DFT results

Ru2TiSn in P63/mmc; r2SCAN+rVV10; net magnetization 0.00 μ_B/atom
BeGe4Te5 in P3m1; r2SCAN+rVV10; E_form -0.09 eV/atom
Y3Au3BiSb3 in R3c, temperature: 300, bands: hse06, carriers: holes, doping: 19; phonons at Γ and the response to a field (r2SCAN+rVV10); total (electronic + ionic) dielectric constant passed to AMSET 31.6; effective energy of the polar optical phonons 14 meV
Y2Mg2Ru in I4/mmm; r2SCAN+rVV10; ρ_calc 4.60 g/cc; E_compound − E_competing phases -8 meV atom⁻¹; energy of cohesion 4.04 eV/atom; density of states at the Fermi level 0.47 per eV per atom